Simulation summary

* gas-phase ion-pair formation e⁻ + BMe2(CH2Ph) → BMe2⁺ + CH2Ph⁻ + e⁻: CCSD(T)//ωB97X-D3(BJ) (remark: not checked against measurements) thermochemical threshold Eth(0 K) 9.09 eV
* ionizing electron–Sc(OAc)3 collision in the gas phase that yields the Sc(OAc)2 cation, a neutral OAc fragment and 2 free electrons: B2GP-PLYP-D3(BJ)//ωB97X-D3(BJ) (remark: not checked against measurements) thermochemical threshold Eth(0 K) 11.44 eV
* gas-phase dissociative ionization e⁻ + GaMe(NMe2) → GaMe + NMe2⁺ (rearranged) + 2 e⁻: PBE0-D3(BJ)//ωB97X-D3(BJ) (remark: not checked against measurements) thermochemical threshold Eth(0 K) 7.43 eV
* gas-phase ion-pair formation e⁻ + Ti(NH2)3(NMe2) → Ti(NH2)3⁻ + NMe2⁺ (rearranged) + e⁻: ωB97M-V//ωB97X-D3(BJ) (remark: not checked against measurements; a ground state's spin is unsure; spin-contaminated) thermochemical threshold Eth(0 K) 8.94 eV
* gas-phase dissociative electron attachment e⁻ + Pt(MeCp)HMe2 → Pt(MeCp)Me2 + H⁻: B2GP-PLYP-D3(BJ)//ωB97X-D3(BJ) (remark: not checked against measurements) thermochemical threshold Eth(0 K) 2.36 eV
* gas-phase dissociative ionization e⁻ + SbMe2(NEtMe) → SbMe2⁺ + NEtMe + 2 e⁻: r2SCAN-D4//ωB97X-D3(BJ) (remark: not checked against measurements) thermochemical threshold Eth(0 K) 9.56 eV
* gas-phase dissociative ionization e⁻ + Zr(OMe)3(OSiMe3) → Zr(OMe)2(OSiMe3)⁺ (rearranged) + OCH3 + 2 e⁻: PBE0-D3(BJ)//ωB97X-D3(BJ) (remark: not checked against measurements) thermochemical threshold Eth(0 K) 10.31 eV
* gas-phase dissociative ionization e⁻ + YCl3(NMe3) → YCl2(NMe3)⁺ + Cl + 2 e⁻: ωB97M-V//ωB97X-D3(BJ) (remark: not checked against measurements) thermochemical threshold Eth(0 K) 11.12 eV
* the gas-phase dissociative ionization e⁻ + MnCp(CO)2(NCMe) → MnCp(CO)2⁺ + MeCN + 2 e⁻, NCMe: acetonitrile: ωB97M-V//ωB97X-D3(BJ) (remark: not checked against measurements; a ground state's spin is unsure) thermochemical threshold Eth(0 K) 7.59 eV
* gas-phase dissociative electron attachment e⁻ + Sc(vinyl)3 → Sc(vinyl)2⁻ (rearranged) + C2H3: r2SCAN-D4//ωB97X-D3(BJ) (remark: not checked against measurements) thermochemical threshold Eth(0 K) 2.95 eV
* gas-phase dissociative ionization e⁻ + SiF(NMe2)2 → Si(NMe2)2 + F⁺ + 2 e⁻: CCSD(T)//ωB97X-D3(BJ) (remark: not checked against measurements) thermochemical threshold Eth(0 K) 21.96 eV
* gas-phase dissociative electron attachment e⁻ + YH(NEtMe)2 → YH(NEtMe) + NEtMe⁻: r2SCAN-D4//ωB97X-D3(BJ) (remark: not checked against measurements) thermochemical threshold Eth(0 K) 2.93 eV
* dissociative (e,2e) ionization of gas-phase LaCl3(CO) to CO⁺ and neutral LaCl3: r2SCAN-D4//ωB97X-D3(BJ) (remark: not checked against measurements) thermochemical threshold Eth(0 K) 14.32 eV
* gas-phase ion-pair formation e⁻ + Si(OH)(OMe)3 → Si(OMe)3⁺ + OH⁻ + e⁻: CCSD(T)//ωB97X-D3(BJ) (remark: not checked against measurements) thermochemical threshold Eth(0 K) 10.19 eV
* gas-phase dissociative ionization e⁻ + Y(vinyl)3 → Y(vinyl)2⁺ + C2H3 + 2 e⁻: B2GP-PLYP-D3(BJ)//ωB97X-D3(BJ) (remark: not checked against measurements) thermochemical threshold Eth(0 K) 8.84 eV
* gas-phase dissociative ionization e⁻ + Co(CO)(NO)(py) → Co(CO)(NO)⁺ + pyridine + 2 e⁻, py: pyridine: r2SCAN-D4//ωB97X-D3(BJ) (remark: not checked against measurements) thermochemical threshold Eth(0 K) 9.33 eV
* gas-phase dissociative electron attachment e⁻ + Y(NHMe)3 → Y(NHMe)2⁻ + NHMe: B2GP-PLYP-D3(BJ)//ωB97X-D3(BJ) (remark: not checked against measurements) thermochemical threshold Eth(0 K) 3.05 eV
* the gas-phase dissociative ionization e⁻ + Sc(NH2)(OiPr)2 → Sc(OiPr)2⁺ + NH2 + 2 e⁻: PBE0-D3(BJ)//ωB97X-D3(BJ) (remark: not checked against measurements) thermochemical threshold Eth(0 K) 9.61 eV
* electron-impact ion-pair formation from gas-phase SbH2(NiPr2) giving SbH(NiPr2)⁺ and H⁻: r2SCAN-D4//ωB97X-D3(BJ) (remark: not checked against measurements) thermochemical threshold Eth(0 K) 8.27 eV
* gas-phase dissociative ionization e⁻ + nacnac → CH3NC(CH3)CHCCH3⁺ (rearranged) + NMe + 2 e⁻, parent molecule: the neutral radical of the N,N'-dimethyl-2,4-pentanediiminato ligand: CCSD(T)//ωB97X-D3(BJ) (remark: not checked against measurements) thermochemical threshold Eth(0 K) 9.29 eV
* the gas-phase dissociative electron attachment e⁻ + Co(MeCp)(C4H6) → Co(C4H6)⁻ + MeCp, ligand: butadiene: B2GP-PLYP-D3(BJ)//ωB97X-D3(BJ) (remark: not checked against measurements; the double hybrid and the other functionals disagree; a ground state's spin is unsure) thermochemical threshold Eth(0 K) 5.02 eV
* gas-phase dissociative ionization e⁻ + MgCp(tBu) → Mg(tBu) + Cp⁺ + 2 e⁻: PBE0-D3(BJ)//ωB97X-D3(BJ) (remark: not checked against measurements) thermochemical threshold Eth(0 K) 11.64 eV
* ionizing electron–Zn(SiCl3)Cl collision in the gas phase that yields the ZnCl cation, a neutral SiCl3 fragment and 2 free electrons: CCSD(T)//ωB97X-D3(BJ) (remark: not checked against measurements) thermochemical threshold Eth(0 K) 12.03 eV
* gas-phase ion-pair formation e⁻ + PhNMe2 → Ph⁻ + NMe2⁺ (rearranged) + e⁻, parent molecule: N,N-dimethylaniline: PBE0-D3(BJ)//ωB97X-D3(BJ) (remark: not checked against measurements) thermochemical threshold Eth(0 K) 8.88 eV